crystal  symmetry  case  theory  density of states within about 0.2 eV of the Fermi level [states/eV per atom]
Pt2Ga3  P-3m1, No. 164  on the lattice of Pt2Al3  PW91  0.222